{"compound": "gas-phase dissociative ionization e⁻ + Nb(O)Me2 → Nb(O)Me + CH3⁺ + 2 e⁻", "method": "r²SCAN-D4//ωB97X-D3(BJ)", "remark": "not checked against measurements", "reaction threshold energy from thermochemistry at 0 K [eV]": 13.00}
{"compound": "the gas-phase dissociative electron attachment e⁻ + GeMeBr → GeMe⁻ + Br", "method": "B2GP-PLYP-D3(BJ)//ωB97X-D3(BJ)", "remark": "not checked against measurements", "reaction threshold energy from thermochemistry at 0 K [eV]": 2.83}
{"compound": "gas-phase DEA channel Ge(OH)4 + e⁻ → Ge(OH)3 + OH⁻", "method": "r²SCAN-D4//ωB97X-D3(BJ)", "remark": "not checked against measurements", "reaction threshold energy from thermochemistry at 0 K [eV]": 2.63}
{"compound": "gas-phase dissociative electron attachment e⁻ + InMe2(vinyl) → InMe(vinyl)⁻ + CH3", "method": "ωB97M-V//ωB97X-D3(BJ)", "remark": "not checked against measurements", "reaction threshold energy from thermochemistry at 0 K [eV]": 1.36}
{"compound": "H-loss channel forming AlH⁻ in DEA to gaseous AlH2", "method": "r²SCAN-D4//ωB97X-D3(BJ)", "remark": "not checked against measurements", "reaction threshold energy from thermochemistry at 0 K [eV]": 1.89}
{"compound": "gas-phase reaction e + Si5H12 → SiH3⁺ + Si(SiH3)3 + 2e", "method": "r²SCAN-D4//ωB97X-D3(BJ)", "remark": "not checked against measurements", "reaction threshold energy from thermochemistry at 0 K [eV]": 11.24}
{"compound": "gas-phase DEA channel AlCl(OH) + e⁻ → AlCl + OH⁻", "method": "B2GP-PLYP-D3(BJ)//ωB97X-D3(BJ)", "remark": "not checked against measurements", "reaction threshold energy from thermochemistry at 0 K [eV]": 1.68}
{"compound": "e + SnBr2I → Br + SnBrI+ + 2e (dissociative ionization, gas phase)", "method": "ωB97M-V//ωB97X-D3(BJ)", "remark": "not checked against measurements", "reaction threshold energy from thermochemistry at 0 K [eV]": 10.51}